Formula & Space group & Functional & Remark & Formation energy from the elements [eV per atom] \\
\hline
TaNbMo$_{2}$As$_{8}$ & P1 & PET-OMAD-S (machine-learned potential) & - & -0.43 \\
Ta$_{3}$Hf$_{3}$Sb$_{2}$ & Pmm2 & SevenNet-l3i5 (machine-learned potential) & - & -0.19 \\
Zr4CN3 & Pm-3m & SevenNet-0 (machine-learned potential) & - & -1.53 \\
Co$_{4}$HfZrSi$_{4}$ & P4/mmm & AM05 & - & -0.87 \\
SnSi2Ge3 & P3m1 & GGA-PBE & doubtful: it includes the strain energy of another functional's geometry & 0.09 \\
Si$_{5}$C$_{3}$Ge$_{2}$ & Cm & MACE-MPA-0 (machine-learned potential) & - & 0.11 \\
Li$_{2}$AlInSe$_{4}$ & I$\bar{4}$ & GGA-PBE & - & -1.00 \\
W2Te3S & Cm & rev-vdW-DF2 & - & -0.25 \\